gas-phase dissociation ZnCl2(SMe2)⁻ → ZnCl(SMe2)⁻ (as loosely held pieces) + Cl by ωB97M-V//ωB97X-D3(BJ) (remark: not checked against measurements) => 0 K dissociation energy 3.32 eV
the gas-phase dissociation GeCl4(NMe3)⁻ (in loosely held pieces) → GeCl3(NMe3)⁻ (as loosely held pieces) + Cl by ωB97M-V//ωB97X-D3(BJ) (remark: not checked against measurements) => 0 K dissociation energy 1.94 eV
gas-phase dissociation GaMeF2⁻ → GaF2⁻ + CH3 by ωB97M-V//ωB97X-D3(BJ) (remark: not checked against measurements) => 0 K dissociation energy 1.21 eV
gas-phase dissociation FeCp(SiH3)(CO)2⁻ → FeCp(SiH3)(CO)⁻ + CO by ωB97M-V//ωB97X-D3(BJ) (remark: not checked against measurements; the double hybrid and the other functionals disagree) => 0 K dissociation energy 0.62 eV
gas-phase reaction WF(OH)⁻ → WF + OH⁻ by ωB97M-V//ωB97X-D3(BJ) (remark: not checked against measurements) => 0 K dissociation energy 4.59 eV
anion dissociation (IrO₂Br⁻ → IrO₂⁻ + Br, gas phase) by ωB97M-V//ωB97X-D3(BJ) (remark: not checked against measurements) => 0 K dissociation energy 2.03 eV
gas-phase dissociation NiF(dmamp)⁺ → NiF⁺ + dmamp, dmamp: 1-dimethylamino-2-methyl-2-propoxo by ωB97M-V//ωB97X-D3(BJ) (remark: not checked against measurements) => 0 K dissociation energy 5.39 eV
the gas-phase dissociation RhCp(C2H4)(CO)⁺ → RhCp(C2H4) + CO⁺ by ωB97M-V//ωB97X-D3(BJ) (remark: not checked against measurements) => 0 K dissociation energy 9.11 eV
the gas-phase dissociation AlMe2Et⁺ → AlMeEt + CH3⁺ by ωB97M-V//ωB97X-D3(BJ) (remark: not checked against measurements) => 0 K dissociation energy 5.02 eV
formation of CHI₂⁺ by gas-phase elimination of atomic Cl from the rearranged molecular ion CHClI₂⁺ by ωB97M-V//ωB97X-D3(BJ) (remark: not checked against measurements) => 0 K dissociation energy 1.78 eV
anion dissociation (IrOBr₄⁻ → IrBr₄⁻ + O, gas phase) by ωB97M-V//ωB97X-D3(BJ) (remark: not checked against measurements; unsure, as CCSD(T) disagrees) => 0 K dissociation energy 2.92 eV
gas-phase dissociation Ru(PhEt)(cod)⁺ → Ru(cod)⁺ + PhEt, PhEt: ethylbenzene, cod: 1,5-cyclooctadiene by ωB97M-V//ωB97X-D3(BJ) (remark: not checked against measurements) => 0 K dissociation energy 2.74 eV
gas-phase dissociation SiCl3(OPh)⁻ → SiCl3 + OPh⁻ by ωB97M-V//ωB97X-D3(BJ) (remark: not checked against measurements) => 0 K dissociation energy 2.53 eV
breakup of free W(CO)₅(OH₂)⁻ (a cluster of weakly interacting fragments) into the W(CO)₅⁻ anion and neutral H₂O by ωB97M-V//ωB97X-D3(BJ) (remark: not checked against measurements) => 0 K dissociation energy 0.27 eV
the gas-phase dissociation InCl2(PH3)⁺ → InCl2 + PH3⁺ by ωB97M-V//ωB97X-D3(BJ) (remark: not checked against measurements) => 0 K dissociation energy 3.28 eV
gas-phase dissociation GaMe(NEt2)⁺ → GaMe⁺ + NEt2 by ωB97M-V//ωB97X-D3(BJ) (remark: not checked against measurements) => 0 K dissociation energy 3.61 eV
CCl₂I₂⁺(g) dissociating from its rearranged geometry to CCl₂I(g) and I⁺(g) by ωB97M-V//ωB97X-D3(BJ) (remark: not checked against measurements) => 0 K dissociation energy 2.64 eV
anion dissociation (SO₂Br₂⁻ → SOBr₂⁻ + O, gas phase) by ωB97M-V//ωB97X-D3(BJ) (remark: not checked against measurements) => 0 K dissociation energy 4.41 eV
loss of a neutral F atom from gaseous TeF⁻ to give Te⁻ by ωB97M-V//ωB97X-D3(BJ) (remark: not checked against measurements) => 0 K dissociation energy 3.71 eV
gas-phase dissociation Me2NNH2⁺ → CH3NNH2⁺ + CH3, parent molecule: 1,1-dimethylhydrazine by ωB97M-V//ωB97X-D3(BJ) (remark: not checked against measurements) => 0 K dissociation energy 2.49 eV
gas-phase dissociation InMe2(nBu)⁻ → InMe2 + nBu⁻ by ωB97M-V//ωB97X-D3(BJ) (remark: not checked against measurements) => 0 K dissociation energy 2.86 eV
gas-phase dissociation Co(SiH3)(CO)3⁺ → Co(SiH3)(CO)2⁺ (rearranged) + CO by ωB97M-V//ωB97X-D3(BJ) (remark: not checked against measurements; far from the other functionals; the double hybrid and the other functionals disagree) => 0 K dissociation energy 1.03 eV
the gas-phase dissociation Sn(CH2SiMe3)Cl3⁻ → SnCl3⁻ + CH2SiMe3 by ωB97M-V//ωB97X-D3(BJ) (remark: not checked against measurements) => 0 K dissociation energy 0.71 eV
gas-phase dissociation PdCp(NH2)⁻ (rearranged) → PdCp + NH2⁻ by ωB97M-V//ωB97X-D3(BJ) (remark: not checked against measurements; a structure keeps a stray imaginary mode) => 0 K dissociation energy 3.05 eV